{"compound": "amorphous HfO2 with 6.7 OH per nm²", "system": "surface Hf atom (bonded to 6 O, and to Cl of the adsorbate; 3.1 Å below the adsorbate-free surface's top heavy atom) beside intact adsorbed GeCl4, coverage 0.84 per nm²", "method": "PBEsol ΔSCF on r2SCAN+rVV10 geometries", "remark": "its lab check passed, but had no case like this; one small patch, and a learned potential made the glass; at best metastable, as a reacted form is lower; less sure for a transition metal in a compound", "ΔBE(Hf 4f7/2) vs. the substrate peak [eV]": 0.50}